First-principles data

According to r2SCAN, Ga(SO₄)F (P1̄, #2) (calculated at 300 K) has a lattice thermal conductivity (a) of 5.5 W/(m K), a lattice thermal conductivity (b) of 4.1 W/(m K) and a lattice thermal conductivity (c) of 4.6 W/(m K). According to r2SCAN, BaAuSF (Cmme, #67) (calculated at 300 K) has a lattice thermal conductivity of 2.5 W/(m K), an isotopically pure lattice thermal conductivity of 2.5 W/(m K), a lattice thermal conductivity in 100 nm grains of 1.7 W/(m K), a lattice thermal diffusivity of 1.4 mm²/s, an isochoric heat capacity of 1.75 MJ/(m³ K) and a heat capacity weighted anharmonic linewidth percent of frequency of 2.8. According to r2SCAN, indium metaphosphate (Cc, #9) (calculated at 600 K) has a lattice thermal conductivity of 1.2 W/(m K), an isotopically pure lattice thermal conductivity of 1.2 W/(m K), a lattice thermal conductivity in 100 nm grains of 1.1 W/(m K), a lattice thermal diffusivity of 0.45 mm²/s, an isochoric heat capacity of 2.62 MJ/(m³ K) and a heat capacity weighted anharmonic linewidth percent of frequency of 7.7. According to r2SCAN, SnGe2Si (I-42d) (at 600 K) has a lattice thermal conductivity (a) of 14 W/(m K), a lattice thermal conductivity (b) of 14 W/(m K) and a lattice thermal conductivity (c) of 12 W/(m K). According to r2SCAN+rVV10, MoTeS (R3m, #160) (calculated at 600 K) has a lattice thermal conductivity of 14 W/(m K), an isotopically pure lattice thermal conductivity of 15 W/(m K), a lattice thermal conductivity in 100 nm grains of 8.8 W/(m K), a lattice thermal diffusivity of 7.6 mm²/s, an isochoric heat capacity of 1.88 MJ/(m³ K) and a heat capacity weighted anharmonic linewidth percent of frequency of 0.69. At the r2SCAN+rVV10 level, Sr₂MgBiSb (Cmc2₁, #36) (calculated at 300 K) shows a lattice thermal conductivity of 1.8 W/(m K), an isotopically pure lattice thermal conductivity of 1.8 W/(m K), a lattice thermal conductivity in 100 nm grains of 1.3 W/(m K), a lattice thermal diffusivity of 1.6 mm²/s, an isochoric heat capacity of 1.16 MJ/(m³ K) and a heat capacity weighted anharmonic linewidth percent of frequency of 1.6. At the r2SCAN level, In2TiO5 (Pnma) (at 300 K) shows a lattice thermal conductivity (a) of 5.3 W/(m K), a lattice thermal conductivity (b) of 5.9 W/(m K) and a lattice thermal conductivity (c) of 4.5 W/(m K). According to r2SCAN, La₃ScO₆ (R3̄, #148) (calculated at 300 K) has a lattice thermal conductivity of 5.4 W/(m K), an isotopically pure lattice thermal conductivity of 5.4 W/(m K), a lattice thermal conductivity in 100 nm grains of 3.2 W/(m K), a lattice thermal diffusivity of 2.5 mm²/s, an isochoric heat capacity of 2.12 MJ/(m³ K) and a heat capacity weighted anharmonic linewidth percent of frequency of 2.7. At the r2SCAN+U level, LiInMo₃O₈ (P3m1, #156) (calculated at 300 K) shows a lattice thermal conductivity of 16 W/(m K), an isotopically pure lattice thermal conductivity of 16 W/(m K), a lattice thermal conductivity in 100 nm grains of 8.6 W/(m K), a lattice thermal diffusivity of 5.9 mm²/s, an isochoric heat capacity of 2.70 MJ/(m³ K) and a heat capacity weighted anharmonic linewidth percent of frequency of 0.76. According to r2SCAN, Zn₂SiS₄ (I4̄2m, #121) (calculated at 300 K) has a lattice thermal conductivity of 13 W/(m K), an isotopically pure lattice thermal conductivity of 14 W/(m K), a lattice thermal conductivity in 100 nm grains of 5.1 W/(m K), a lattice thermal diffusivity of 7.7 mm²/s, an isochoric heat capacity of 1.73 MJ/(m³ K) and a heat capacity weighted anharmonic linewidth percent of frequency of 1.6. According to r2SCAN, Ca2MgS3 (P-3m1) (at 300 K) has a lattice thermal conductivity (a) of 8.3 W/(m K), a lattice thermal conductivity (b) of 8.3 W/(m K) and a lattice thermal conductivity (c) of 10 W/(m K). According to r2SCAN, LiGeTaO5 (P21/c) (at 300 K) has a lattice thermal conductivity of 6.3 W/(m K), an isotopically pure lattice thermal conductivity of 6.3 W/(m K), a lattice thermal conductivity in 100 nm grains of 4.4 W/(m K), a lattice thermal diffusivity of 2.6 mm²/s, an isochoric heat capacity of 2.42 MJ/(m³ K) and a heat capacity weighted anharmonic linewidth percent of frequency of 3.4.